Simulation summary

Q: What does r2SCAN meta-GGA give for the recoil ejection of H from the surface of dimerized Si(100) (2×1) precovered with one H per dimer atom and loaded with an additional 1.7 HF per nm² (hydrogen at the very top of the slab, attached through 1 H–Si bond, recoiling perpendicularly outward, 0 K, 1.18 nm² cell) (remark: Bader's method divides the host's own bonds unreliably)?
A: The mean Bader charge of the Si bonded to it (before the kick) is 0.65 e.